Simulation summary

We ran DFT (LDA) on Cs2TaBiS6 [Fm-3m] (remark: doubtful: it includes the strain energy of another functional's geometry) and found that its enthalpy of formation is -0.86 eV/atom.